Simulation summary

Cl substituting for Co at the coincidence interface of Si-terminated CoSi2(111) with N-terminated wurtzite AlN(000-1), substituting for Co 1.2 Å from the interface plane, one solute atom per 1.10 nm², matched at 9:13 surface cells, rotated by 13.9°, AlN strained by 0.7% and 0.7% / r2SCAN (remark: not checked against measurements; an idealized interface, with no sites tried inside the AlN; may depend strongly on the coverage) / segregation energy from a substitutional site in bulk CoSi2 (negative if bound) -1.13 eV
N dangling bond backed by two Si in which Se replaces the N, close to the interface of Si3N4 and the polar faces of Al0.25Ga0.75N, 3.3 Å into the amorphous Si3N4 from interface 1, the metal face, (0001), of Al0.25Ga0.75N against Si3N4 / TASK (remark: one site in one model; shallow levels aren't counted; includes a wider rearrangement of the stack; the carrier is trapped on other atoms nearby) / stable charge with the Fermi level at the VBM of Al0.25Ga0.75N 2 e / stable charge with the Fermi level at the CBM of Al0.25Ga0.75N -2 e
a shorted capacitor of polar (Pca21) ZrO2 (001) between W(110) electrodes, 8 cation planes thick, bcc W strained to fit the film, abrupt single-domain model, polarization counted from cubic fluorite, with 1/2 O removed and 1/2 N added for each outermost cation at its top interface, polarized away from the top interface, planes counted from the interface that the polarization points away from / r2SCAN+rVV10 (remark: not checked against measurements) / density of states at the Fermi level in cation plane 1 0.091 per eV per cation / density of states at the Fermi level in cation plane 2 0.0051 per eV per cation / density of states at the Fermi level in cation plane 3 0.00028 per eV per cation / density of states at the Fermi level in cation plane 4 2.3e-05 per eV per cation / density of states at the Fermi level in cation plane 5 4.4e-05 per eV per cation / density of states at the Fermi level in cation plane 6 0.00051 per eV per cation
W substituting for Al at the coincidence interface of Al3Sc(111) with Ta-terminated WC-type TaN(0001), one solute atom per 0.87 nm², matched at 1:4 surface cells, rotated by 0°, TaN strained by -1.6% and -1.6% / RPBE (remark: not checked against measurements; an idealized interface, with no sites tried inside the TaN) / segregation energy from a substitutional site in bulk Al3Sc (negative if bound) (most stable site) 0.07 eV
clean (110) surface of InP, N atom (bonded to H and 2 Si, and to In of the surface) of intact adsorbed SiMe3(NHSiMe3), coverage 0.68 per nm² / r2SCAN on r2SCAN+rVV10 geometries / Bader charge of N (ground state) -1.92 e / Bader charge of N (with the core hole, counting its charge) -1.57 e / adsorbate's gain of Bader electrons with the core hole (which overstates the charge transfer) 0.23
Ta(N(CH3)2)4(NH3)* → Ta(N(CH3)2)3(NH3)* + N(CH3)2* over N-terminated ε-TaN(10-11) / rev-vdW-DF2 (remark: this method puts whole depositions too far uphill) / reaction energy (each species adsorbed separately) -2.26 eV
SiCl4 adsorbed on Si-terminated TaSi2(10-12) precovered with 6.5 I per nm², 1.53 nm² cell / rev-vdW-DF2 (remark: this method missed its lab check on clean surfaces; the surface itself rearranges; an adsorbed state may be short-lived; the search may have missed a lower arrangement of the layer) / adsorption energy (negative if bound) -0.42 eV / change in adsorption energy from the clean surface (positive if weaker) 0.00 eV
theta-alumina (C2/m, #12), complex formed by an Al vacancy and a Hf substitutional on Al, in its lowest form at each charge / r2SCAN (remark: the supercell may bias an open shell's anisotropy; not checked against measurements) / lowest principal value of the elastic dipole (positive if it expands the crystal) (charge -1, Fermi level at the valence band top) -4.4 eV / middle principal value of the elastic dipole (positive if it expands the crystal) (charge -1, Fermi level at the valence band top) 13.0 eV / highest principal value of the elastic dipole (positive if it expands the crystal) (charge -1, Fermi level at the valence band top) 18.8 eV
niobium nitride (Fm-3m, #225), in shear on (110) along [001], other stresses relaxed / r2SCAN (remark: this method missed its lab check; in r2SCAN the structure is unstable, or nearly so, even before it's strained; another distortion may set in much earlier; earlier instabilities weren't tested; the crystal gives way abruptly) / ideal shear strength (first peak of the true stress) 61.4 GPa
HCOOH adsorbed on Mo(110) already carrying 2.9 (CH3)3CN adsorbates per square nanometre, 1.75 nm² cell / RPBE//rev-vdW-DF2 (remark: the same calculation in rev-vdW-DF2 missed its lab check on clean surfaces; the clean surface's cell may differ in width) / change in adsorption energy from the clean surface (positive if weaker) 0.80 eV
α-cristobalite SiO2(101) surface with 4.9 single silanol groups per nm², band of the bend of CH bonded to two C and Hf (mixed with the C-C stretch of CH bonded to two C and Hf; umbrella of CH3 bonded to N; the highest in wavenumber of 6 such; 3 modes per cell) at the reacting site before the step O-Hf(C5H5)(NMe2)(OH)* + H2O → O-Hf(C5H5)(OH)2* + HNMe2 (earlier: HfCp(NMe2)3 binds at O-H and loses NMe2 as HNMe2, then H2O replaces the grafted group's NMe2 with OH, releasing HNMe2), 1.6 nm² cell / r2SCAN+rVV10 (remark: not checked against measurements) / infrared intensity (per cell, field normal to the surface) 3.3 km/mol
free-standing (100) slab of polar orthorhombic (Pca21) ZrO2 with 6 cation layers, polar axis c, 1×2 cell, bare, doped with 1 N for O and 1 F for O per 51 Å² cell, dopants in the second cation layer / LDA on r2SCAN+rVV10 geometries (remark: the same calculation in r2SCAN+rVV10 missed its lab check; the doped film is only metastable; the doped film is only metastable with the dopants in the middle) / segregation energy from the film's middle (negative if favorable) -0.124 eV per N
bare MgO(100), reacted NF3 (split into FN (on Mg and O) and 2 × F (on Mg)), coverage 0.71 per nm² / r2SCAN on r2SCAN+rVV10 geometries (remark: other products may be lower) / shift of the vacuum level by the adsorbate (relative to the adsorbate-free surface) 1.23 eV
cubic boron arsenide (F-43m, #216), Sc substitutional on B / r2SCAN / Bader charge of the Sc atom (defect charge +2) 1.54 e / Bader charge of the Sc atom (defect charge +1) 1.51 e / Bader charge of the Sc atom (defect charge 0) 1.47 e
the reaction N2O* → NO* + N* on Ru(0001) precovered with 5.9 CH3 per nm², 1.02 nm² cell / harmonic transition-state theory on RPBE//rev-vdW-DF2 / log10 of the forward rate constant in s⁻¹ (200 °C) 9.0 / log10 of the forward rate constant in s⁻¹ (300 °C) 9.6 / log10 of the forward rate constant in s⁻¹ (400 °C) 10.0 / log10 of the backward rate constant in s⁻¹ (300 °C, per site at unit coverages) -7.4 / log10 of the reaction probability per collision from the gas (300 °C, if the layer doesn't block it) -4.9
a-InGaO (In:Ga = 2:1), O atom (bonded to 3 In and 1 Ga; 3.39 Å from the defect) at interstitial H (charge +1; as a hydroxyl; nearest metals In at 2.4 Å, In at 2.4 Å, In at 2.7 Å, Ga at 2.7 Å and Ga at 2.9 Å) / HSE06 on r2SCAN geometries (remark: such values missed their lab check; a learned potential made the glass) / quadrupole coupling C_Q of ¹⁷O -2.63 MHz
reaction Rh(Me-amd)(CO)2* → Rh(CH3NC(CH3)NCH2)(CO)2* + H* on Rh(111) precovered with 10.2 H per nm², 1.57 nm² cell, Me-amd: N,N'-dimethylacetamidinate / r2SCAN+rVV10//rev-vdW-DF2 (remark: the same calculation in rev-vdW-DF2 missed its lab check on clean surfaces' barriers; a ligand is bound by another atom than usual; the slab's lower magnetic state isn't used) / activation barrier from the adsorbed reactant 0.89 eV
antimony segregated at the Cu(111)∥Ru(0001) coincidence interface, one solute atom per 0.72 nm², matched at 13:12 surface cells, rotated by 16.1°, Ru strained by -2.7% and -2.7% / RPBE (remark: the same calculation in r2SCAN missed its lab check; an idealized interface, with no sites tried inside the Ru; the conductor would break within itself first) / Rice-Wang change in the work of separation per solute atom (negative if embrittling) (solute on the Ru fracture surface) -1.64 eV
RuTi (Pm-3m, #221), Ag substitutional on Ti, rich limits set by the pure elements or spontaneous vacancies, ignoring other compounds / r2SCAN (remark: not checked against measurements; may not be converged with the cell's size) / solution energy (Ru-rich, Ag from bulk Ag) 1.14 eV / solution energy (Ti-rich, Ag from bulk Ag) 2.84 eV
bond scission of adsorbed SiHF2 that gives SiHF* and F* on platinum (111) / optB88-vdW//rev-vdW-DF2 (remark: the same calculation in rev-vdW-DF2 missed its lab check) / activation barrier from the adsorbed reactant 1.72 eV
the first transition state in the aqueous cleavage of the Sn-O bond of Sn(OH)3-OSn(OH)2CH3 (a cluster model of a tin-oxo resist) by HF2⁻, 3 further explicit waters, etchant at 1 mol/L, a path on which the metal first binds the new group; at this point: Sn-F forms / ωB97M-V/SMD//B3LYP-D4 / Sn-O Wiberg bond order (bond to the leaving group) 0.40 / intrinsic atomic orbital charge on the central Sn 1.95 e / intrinsic atomic orbital charge on the leaving O -0.86 e / Sn-F Wiberg bond order (forming bond) 0.06
gas-phase protolysis Cu(dmap)2 + (CH3)2NNH2 → Cu(CH3N(CH3)NH)(dmap) + Hdmap, Hdmap: 1-dimethylamino-2-propanol, dmap: 1-dimethylamino-2-propoxide / transition-state theory with Eckart tunneling on PBE0-D3(BJ)//ωB97X-D3(BJ) (remark: the same calculation in ωB97M-V missed its lab check on rates) / log10 of the rate constant in cm³ molecule⁻¹ s⁻¹ (100 °C, high-pressure limit) -19.1 / log10 of the rate constant in cm³ molecule⁻¹ s⁻¹ (200 °C, high-pressure limit) -18.1 / log10 of the rate constant in cm³ molecule⁻¹ s⁻¹ (300 °C, high-pressure limit) -17.7 / log10 of the rate constant in cm³ molecule⁻¹ s⁻¹ (400 °C, high-pressure limit) -17.5
elementary step SiH2I2* → SiHI2* + H* on CoSi2(111) (Si termination) with N,N'-diisopropylacetamidinate pre-adsorbed at 1.3 per nm², 1.49 nm² cell, iPr-amd: N,N'-diisopropylacetamidinate / harmonic transition-state theory on r2SCAN+rVV10//rev-vdW-DF2 (remark: the same calculation in rev-vdW-DF2 missed its lab check on clean surfaces' barriers; the barrier may be too low, as DFT didn't follow the whole path) / log10 of the forward rate constant in s⁻¹ (200 °C) 8.5 / log10 of the forward rate constant in s⁻¹ (300 °C) 9.3 / log10 of the forward rate constant in s⁻¹ (400 °C) 9.8 / log10 of the backward rate constant in s⁻¹ (300 °C, per site at unit coverages) 0.3 / log10 of the reaction probability per collision from the gas (300 °C, if the layer doesn't block it) -3.1
H2O2 on chlorinated m-HfO2(-111) with 2.3 on-top and 6.9 bridge-bonded Cl per nm², coverage 0.76 per nm², intact / r2SCAN+rVV10 / deformation energy of the surface 0.10 eV / deformation energy of the adsorbate 0.01 eV / interaction energy of the deformed adsorbate and surface -0.56 eV / nonlocal dispersion term of the adsorption energy -0.16 eV / zero-point energy change on adsorption 0.05 eV / highest harmonic wavenumber of the adsorbate 3756 cm-1